Computed values

We ran PBEsol ΔSCF on r2SCAN+rVV10 geometries on an O atom (in C9H21O3Ti; bonded to C and Ti, and to Al of the surface; one of 2 alike) of the adsorbed product of the step O-H* + Ti(OiPr)4 → O-Ti(OiPr)3* + iPrOH on chlorinated α-Al2O3(0001), with 5.1 terminal Cl and 5.1 bridging OH per nm² (coverage 0.73 per nm²) (remark: its lab check passed, but had no case like this; the product may have lower forms) and found that its O 1s binding energy (referenced to the vacuum level of the adsorbate-free surface, calibrated to one measured line) is 538.70 eV and its O 1s CLS relative to the substrate component is 0.65 eV.

We ran PBEsol ΔSCF on r2SCAN+rVV10 geometries on a surface O atom (bonded to Hf, and to Sn of the adsorbate; accepting an H bond from O; level with the adsorbate-free surface's top heavy atom) beside the adsorbed product of the step O-Sn(NMe2)3* + H2O → O-Sn(NMe2)2(OH)* + HNMe2 (earlier: Sn(NMe2)4 binds at O-H and loses NMe2 as HNMe2) on hydroxylated m-HfO2(-111) with terminal and bridging OH coverages of 2.3 and 2.3 nm⁻² (adsorbate coverage of 0.76 per nm²) (remark: its lab check passed, but had no case like this; the product may have lower forms) and found that its O 1s binding energy (referenced to the vacuum level of the adsorbate-free surface, calibrated to one measured line) is 535.05 eV and its O 1s CLS relative to the substrate component is -0.30 eV.

We ran r2SCAN ΔSCF on r2SCAN+rVV10 geometries on a surface O atom (bonded to H and Si, and to Ru of the adsorbate; level with the adsorbate-free surface's top heavy atom) beside the adsorbed product of the step O-Ru(EtCp)* + O3 → O-Ru(EtCpO3)* (earlier: Ru(EtCp)(dmpd) binds at O-H and loses dmpd as Hdmpd; dmpd = 2,4-dimethylpentadienyl) on α-cristobalite SiO2(101) with 4.9 single silanols per nm² (coverage 0.61 per nm²) (remark: its lab check passed, but had no case like this; the product may have lower forms) and found that its O 1s binding energy (referenced to the vacuum level of the adsorbate-free surface, calibrated to one measured line) is 539.01 eV, its O 1s CLS relative to the substrate component is 1.04 eV, its initial-state O 1s chemical shift referenced to the substrate signal is 0.98 eV and its final-state contribution to the O 1s core-level shift relative to the substrate peak is 0.06 eV.

When a surface O atom (bonded to Ga, and to Ti of the adsorbate; 0.8 Å above the adsorbate-free surface's top heavy atom) beside the adsorbed product of the step TiCl4 → TiCl3* + Cl* on clean β-Ga2O3(010) slab (adsorbate coverage of 0.73 per nm²) is calculated with HSE06 ΔSCF on r2SCAN+rVV10 geometries (remark: its lab check passed, but had no case like this; the surface is metastable, as it has a lower form; the product may have lower forms), the O 1s binding energy (referenced to the vacuum level of the adsorbate-free surface, calibrated to one measured line) is 536.77 eV and the O 1s CLS relative to the substrate component is 0.48 eV.

When a surface O atom (bonded to Ti, and to Zr of the adsorbate; accepting an H bond from O; 0.1 Å above the adsorbate-free surface's top heavy atom) beside reacted ZrCp(NMe2)3 (turned into C11H24N3Zr (with H from the slab, on O)) on hydroxylated anatase TiO2(001) at a terminal OH coverage of 4.7 nm⁻² (adsorbate coverage of 0.78 per nm²) is calculated with HSE06 ΔSCF on r2SCAN+rVV10 geometries (remark: its lab check passed, but had no case like this; the real surface's full reconstruction is left out; other products may be lower), the O 1s binding energy (referenced to the vacuum level of the adsorbate-free surface, calibrated to one measured line) is 535.23 eV and the O 1s CLS relative to the substrate component is -0.52 eV.

When a surface O atom (bonded to H and 2 Y; donating an H bond to O; 0.1 Å above the adsorbate-free surface's top heavy atom) beside reacted acetylacetone (enol) (split into C5H7O2 (on Y) and H (on O)) on Y2O3(111) (bixbyite, hydroxylated, bridging OH: 3.1 nm⁻²) (adsorbate coverage of 0.52 per nm²) is calculated with PBEsol ΔSCF on r2SCAN+rVV10 geometries (remark: its lab check passed, but had no case like this; other products may be lower), the O 1s binding energy (referenced to the vacuum level of the adsorbate-free surface, calibrated to one measured line) is 534.51 eV and the O 1s CLS relative to the substrate component is 1.37 eV.

When an O atom (bonded to H and C, and to Zn of the surface; donating an H bond to O) of intact adsorbed EtOH on bare (10-10) facet of hexagonal wurtzite ZnO (adsorbate coverage of 0.75 per nm²) is calculated with PBEsol ΔSCF on r2SCAN+rVV10 geometries, the O 1s binding energy (referenced to the vacuum level of the adsorbate-free surface, calibrated to one measured line) is 537.95 eV and the O 1s CLS relative to the substrate component is 2.33 eV.

When a surface O atom (bonded to 3 Ir, and to Ga of the adsorbate; 0.1 Å above the adsorbate-free surface's top heavy atom) beside intact adsorbed GaCl3 on (111) surface of iridium with 25% of its fcc hollows occupied by oxygen in a 2×2 superstructure (adsorbate coverage of 0.98 per nm²) is calculated with RPBE ΔSCF on r2SCAN+rVV10 geometries (remark: its lab check passed, but had no case like this; at best metastable, as a reacted form is lower), the O 1s binding energy (referenced to the Fermi level, calibrated to one measured line) is 530.67 eV.

We ran HSE06 ΔSCF on r2SCAN+rVV10 geometries on a surface O atom (bonded to 3 Zr, and to Si of the adsorbate; 1.0 Å below the adsorbate-free surface's top heavy atom) beside intact adsorbed SiH2Cl2 on hydroxylated (-111) face of monoclinic-phase ZrO2 bearing 4.5 bridging OH groups per square nanometer (adsorbate coverage of 0.75 per nm²) (remark: its lab check passed, but had no case like this; at best metastable, as a reacted form is lower; a bond of the surface opens) and found that its O 1s binding energy (referenced to the vacuum level of the adsorbate-free surface, calibrated to one measured line) is 535.13 eV and its O 1s CLS relative to the substrate component is 0.49 eV.

We ran RPBE ΔSCF on r2SCAN+rVV10 geometries on an O atom (in CH3O; bonded to C, and to 3 Ti of the surface) of reacted MeOH (split into CH3O (on Ti) and H (on Ti)) on bare Ti(0001) (coverage 0.84 per nm²) (remark: its lab check passed, but had no case like this; other products may be lower) and found that its O 1s binding energy (referenced to the Fermi level, calibrated to one measured line) is 532.38 eV.

When an O atom (bonded to 1 Si at 1.75 Å and 3 Hf at 2.17 to 2.35 Å; bonded to the added Si; 4.1 Å into the monoclinic HfO2(010) from the electrode's outer plane) at Si on Hf's site (3.2 Å into the monoclinic HfO2(010) from the electrode's outer plane) in a stack of Pt(111)-electrode/monoclinic HfO2(010)/Pt(111)-electrode structure is calculated with r2SCAN ΔSCF (remark: atoms' shifts narrowly missed their lab check; one small model of the interface; atoms move off their sites; the oxide's binding energies are probably too high), the O 1s BE (vs. EF, calibrated to one measured line) is 531.35 eV.

When an O atom (in C4H12O4Ti; bonded to C and Ti, and to Si of the surface) of reacted Ti(OMe)4 (turned into C4H12ClO4Ti (with Cl from the slab, on Si)) on Si(100)-(2×1), with one Cl on each dimer atom (coverage 0.85 per nm²) is calculated with HSE06 ΔSCF on r2SCAN+rVV10 geometries (remark: its lab check passed, but had no case like this; other products may be lower), the O 1s binding energy (referenced to the vacuum level of the adsorbate-free surface, calibrated to one measured line) is 537.82 eV.